DFT results

According to Boltzmann equation in r2SCAN, with Ga's mass set to 45, rhombohedral GaAl(BO3)2 (space group R-3, No. 148) (temperature: 300, grain: 20, mass of: Ga, mass: 45.0) has a coherence fraction κC/(κP + κC) at room temperature from r2SCAN BTE calculations with one element's mass modified of 1.39 %, a Γ_4ph/Γ_total of heat-carrying phonons at room temperature (r2SCAN, BTE, mass of one element changed) of 3.2 %, a mean free path above which phonons carry half of the heat at room temperature (Boltzmann transport equation, r²SCAN, altered mass for one element) of 37.8 nm, a κL along a at room temperature (BTE, r2SCAN, one element's mass modified) of 26.35 W m-1 K-1, a r2SCAN lattice thermal conductivity κ_lat in the b direction at room temperature from the Boltzmann transport equation with one element's mass altered of 26.35 W m-1 K-1 and a κph ∥ c (300 K, phonon BTE, DFT-r2SCAN, modified mass for one element) of 24.62 W m-1 K-1.
At the Boltzmann equation in r2SCAN, with B's mass set to 31 level, cristobalite-type BPO4 (space group I-4) (temperature: 300, mass of: B, mass: 31.0) shows a coherence fraction κC/(κP + κC) at room temperature from r2SCAN BTE calculations with one element's mass modified of 0.00 %, a Γ_4ph/Γ_total of heat-carrying phonons at room temperature (r2SCAN, BTE, mass of one element changed) of 9.0 %, a mean free path above which phonons carry half of the heat at room temperature (Boltzmann transport equation, r²SCAN, altered mass for one element) of 51.1 nm, a κL along a at room temperature (BTE, r2SCAN, one element's mass modified) of 55.58 W m-1 K-1, a r2SCAN lattice thermal conductivity κ_lat in the b direction at room temperature from the Boltzmann transport equation with one element's mass altered of 55.58 W m-1 K-1 and a κph ∥ c (300 K, phonon BTE, DFT-r2SCAN, modified mass for one element) of 45.36 W m-1 K-1.
According to Boltzmann equation in r2SCAN, with B's mass set to 27, tetragonal Li2AlBS4 (space group I-4, No. 82) (temperature: 300, mass of: B, mass: 27.0) has a coherence fraction κC/(κP + κC) at room temperature from r2SCAN BTE calculations with one element's mass modified of 1.09 %, a Γ_4ph/Γ_total of heat-carrying phonons at room temperature (r2SCAN, BTE, mass of one element changed) of 7.1 %, a mean free path above which phonons carry half of the heat at room temperature (Boltzmann transport equation, r²SCAN, altered mass for one element) of 70.7 nm, a κL along a at room temperature (BTE, r2SCAN, one element's mass modified) of 13.28 W m-1 K-1, a r2SCAN lattice thermal conductivity κ_lat in the b direction at room temperature from the Boltzmann transport equation with one element's mass altered of 13.28 W m-1 K-1 and a κph ∥ c (300 K, phonon BTE, DFT-r2SCAN, modified mass for one element) of 16.03 W m-1 K-1.
According to Boltzmann equation in r2SCAN, with Li's mass set to 63.5, tetragonal LiZnInP2 (space group P-4m2, No. 115) (temperature: 300, mass of: Li, mass: 63.5) has a coherence fraction κC/(κP + κC) at room temperature from r2SCAN BTE calculations with one element's mass modified of 0.71 %, a Γ_4ph/Γ_total of heat-carrying phonons at room temperature (r2SCAN, BTE, mass of one element changed) of 9.2 %, a mean free path above which phonons carry half of the heat at room temperature (Boltzmann transport equation, r²SCAN, altered mass for one element) of 76.5 nm, a κL along a at room temperature (BTE, r2SCAN, one element's mass modified) of 8.79 W m-1 K-1, a r2SCAN lattice thermal conductivity κ_lat in the b direction at room temperature from the Boltzmann transport equation with one element's mass altered of 8.79 W m-1 K-1 and a κph ∥ c (300 K, phonon BTE, DFT-r2SCAN, modified mass for one element) of 7.21 W m-1 K-1.